Calculations on VW$_2$N$_3$ (R32) (+1.2% biaxial strain in the (0001) plane) with PET-OMat-S (machine-learned potential) yield an energy relative to the unstrained cell of 6.079 meV/atom and a mean in-plane stress, positive in tension of 8.100 GPa. With PET-OMat-S (machine-learned potential), we obtain for CsNbWO$_6$ (Imma) (+4.5% biaxial strain in the (100) plane, other dimensions held) an energy relative to the unstrained cell of 54.17 meV/atom and a mean in-plane stress, positive in tension of 10.88 GPa. Calculations on LaY$_2$ScO$_6$ (R3) (-1% uniaxial strain along [11-20]) with DFT-PBE yield an energy relative to the unstrained cell of 0.815 meV/atom and a uniaxial stress, positive in tension of -1.732 GPa. Calculations on Ta$_2$PSbS$_2$ (Cm) (+0.75% shear strain between [010] and [100]) with PET-OMAD-S (machine-learned potential) yield an energy relative to the unstrained cell of 0.275 meV/atom and a shear stress of 0.576 GPa. With DFT-PBEsol, we obtain for potassium niobate (P4mm) (+1.6% uniaxial strain along [100]) an energy relative to the unstrained cell of 3.213 meV/atom and a uniaxial stress, positive in tension of 5.206 GPa. With DFT-PBEsol, we obtain for Ba$_2$ZrTiO$_6$ (P4/mmm) (+2% biaxial strain in the (110) plane, other dimensions held) an energy relative to the unstrained cell of 12.42 meV/atom and a mean in-plane stress, positive in tension of 7.344 GPa. Calculations on layered hexagonal aluminum nitride (+1.5% biaxial strain in the (10-10) plane, other dimensions held) with rev-vdW-DF2 yield an energy relative to the unstrained cell of 5.890 meV/atom and a mean in-plane stress, positive in tension of 6.155 GPa. Calculations on t-zirconia (+2% biaxial strain in the (001) plane) with vdW-DF-cx yield an energy relative to the unstrained cell of 14.94 meV/atom and a mean in-plane stress, positive in tension of 10.47 GPa. With PET-MAD-S 1.6 (machine-learned potential), we obtain for Nb$_4$N$_5$ (I4/m) (-4.5% biaxial strain in the (100) plane, other dimensions held) an energy relative to the unstrained cell of 107.7 meV/atom and a mean in-plane stress, positive in tension of -39.26 GPa. With DFT-PBEsol, we obtain for CdAl2HfO6 (P-3m1) (-1.5% biaxial strain in the (0001) plane) an energy relative to the unstrained cell of 3.545 meV/atom and a mean in-plane stress, positive in tension of -3.396 GPa. With DFT-PBE, we obtain for ordered Hf$_{0.75}$Zr$_{0.25}$O$_2$ (P$\bar{4}$m2) (+0.5% uniaxial strain along [100]) an energy relative to the unstrained cell of 0.162 meV/atom and a uniaxial stress, positive in tension of 1.059 GPa. Calculations on a two-dimensional structure of Zr$_2$SSe$_2$Te (+2% biaxial strain in its plane) with DFT-PBEsol yield an energy relative to the unstrained cell of 6.507 meV/atom and a mean in-plane stress, positive in tension of 1.321 N/m.